Calculations on Ca_Sn in rutile SnO2 (P42/mnm, no. 136) (charge 0, spin 1, about C2v symmetry, nucleus: Sn with 6 O at 1.99 to 2.08 Å, 4.78 Å from the atom with the most spin, mean of 2 alike) with HSE06 (remark: the isotropic part lacks core polarization) yield an A(¹¹⁹Sn) principal value (smallest in magnitude) of 6.07 MHz, an intermediate-magnitude principal value of the ¹¹⁹Sn hyperfine tensor of 6.21 MHz and a largest-magnitude principal value of the ¹¹⁹Sn hyperfine tensor of 6.44 MHz.